First-principles data

Q: What does r²SCAN+rVV10 give for a 4-layer stack of WS2 in AbA CaC AbA BcB stacking (sites lettered from the bottom, anions in capitals) (remark: not checked against measurements)?
A: The binding energy per interface between layers is 22.20 meV/Å^2.

Task: estimate the r²SCAN+rVV10 result for the AbA BaB AcA CaC stacking configuration of 4-layer WSe2 (stacking listed bottom to top, anions in uppercase) (remark: not checked against measurements).
Answer: binding energy per interface between layers 22.25 meV/Å^2, potential step (top vacuum minus bottom vacuum) -49.3 mV and out-of-plane polarization P_2D (positive upward) -0.437 pC/m